First-principles data

formula	space group	system	functional	remark	result
wurtzite GaN	-	complex formed by a Fe substitutional on Ga and the F interstitial (Fe_Ga–F_i), spin-polarized, total moment 4 μB at charge state 0 and 5 μB at charge state -1	r2SCAN	the same atoms are lower as another defect; from an extrapolated curve; such barriers missed their lab check, and real ones can be far lower	classical hole trapping barrier from configuration-coordinate potential energy curves, defect charge -1 before capture 0.09 eV
ordered Hf0.5Zr0.5O2	Pc, monoclinic	Au substitutional on Hf (AuHf), spin magnetic moments of 1 and 0 μB in charge states -4 and -5, respectively, metastable in charge state -4	HISS	one charge is never the lowest (negative U); it has rearranged away from the named sites; an unsure charge correction; such barriers missed their lab check, and real ones can be far lower	electron capture barrier E_b (classical, CCD, initial charge state q = -4) 0.18 eV; nonradiative electron capture barrier in the Marcus approximation, charge state -4 before capture 0.19 eV
anatase TiO2	I41/amd, tetragonal	Zn substitutional on Ti (ZnTi), spin-polarized, total moment 1 μB at charge state +1 and 0 μB at charge state 0	HISS	the same atoms are lower as another defect; the host also self-traps holes; such barriers missed their lab check, and real ones can be far lower	classical hole trapping barrier from configuration-coordinate potential energy curves, defect charge 0 before capture 0.00 eV; ΔE_b for h⁺ capture (Marcus), initial charge state 0 0.00 eV
3C-SiC	F-43m, cubic	Cu substitutional on Si (CuSi), spin-polarized, total moment 2 μB at charge state +1 and 3 μB at charge state 0	HISS	the spin is unsure; such barriers missed their lab check, and real ones can be far lower	classical hole trapping barrier from configuration-coordinate potential energy curves, defect charge 0 before capture 0.00 eV; ΔE_b for h⁺ capture (Marcus), initial charge state 0 0.00 eV
beta-Ga2O3	-	complex formed by a Li substitutional on Ga and the H interstitial (Li_Ga–H_i), gallium site having 4 oxygen neighbours, mean distance 1.84 Å, excess of spin-up over spin-down worth 1 μB at charge 0 and 0 μB at charge -1	DD-r²SCAN	the host also self-traps holes; from an extrapolated curve; such barriers missed their lab check, and real ones can be far lower	classical hole trapping barrier from configuration-coordinate potential energy curves, defect charge -1 before capture 0.17 eV
monoclinic HfO2	-	W interstitial (W_i), spin-polarized, total moment 1 μB at charge state -1 and 0 μB at charge state -2	HSE06	the carrier changes its orbital on the way; such barriers missed their lab check, and real ones can be far lower	electron capture barrier E_b (classical, CCD, initial charge state q = -1) 0.05 eV; nonradiative electron capture barrier in the Marcus approximation, charge state -1 before capture 0.02 eV
α-quartz SiO2	P3221	Sn on Si's site next to interstitial H, net spin 0 μB at charge +1 and 1 μB at charge 0	r2SCAN	such barriers missed their lab check, and real ones can be far lower	classical hole trapping barrier from configuration-coordinate potential energy curves, defect charge 0 before capture 0.53 eV; ΔE_b for h⁺ capture (Marcus), initial charge state 0 0.28 eV
bixbyite In2O3	Ia-3, cubic	Y substitutional on In (YIn), indium site having 6 oxygen neighbours, mean distance 2.19 Å, excess of spin-up over spin-down worth 1 μB at charge +1 and 0 μB at charge 0	DD-r²SCAN	such barriers missed their lab check, and real ones can be far lower	electron capture barrier E_b (classical, CCD, initial charge state q = +1) 0.40 eV
ZB GaAs	-	Cu substitutional on Ga (CuGa), spin-polarized, total moment 2 μB at charge state 0 and 1 μB at charge state -1	HSE06	from an extrapolated curve; such barriers missed their lab check, and real ones can be far lower	classical hole trapping barrier from configuration-coordinate potential energy curves, defect charge -1 before capture 0.08 eV
diamond cubic Si	-	complex formed by Ge on a lattice site and Pt on a lattice site (GeSi–PtSi), spin-polarized, total moment 0 μB at charge state +2 and 1 μB at charge state +1	DD-r²SCAN	the pair isn't bound at some charges; the carrier changes its orbital on the way; from an extrapolated curve; such barriers missed their lab check, and real ones can be far lower	electron capture barrier E_b (classical, CCD, initial charge state q = +2) 1.81 eV
monoclinic ZrO2	P21/c	Bi on Zr's site, net spin 0 μB at charge +1 and 1 μB at charge 0	r2SCAN	one charge is never the lowest (negative U); such barriers missed their lab check, and real ones can be far lower	electron capture barrier E_b (classical, CCD, initial charge state q = +1) 0.78 eV; nonradiative electron capture barrier in the Marcus approximation, charge state +1 before capture 0.87 eV
α-Al2O3	R-3c, rhombohedral	Au substitutional on Al (AuAl), spin-polarized, total moment 1 μB at charge state -1 and 0 μB at charge state -2	r2SCAN	the carrier changes its orbital on the way; such barriers missed their lab check, and real ones can be far lower	electron capture barrier E_b (classical, CCD, initial charge state q = -1) 0.74 eV; nonradiative electron capture barrier in the Marcus approximation, charge state -1 before capture 0.78 eV; ΔE_b for h⁺ capture (Marcus), initial charge state -2 0.60 eV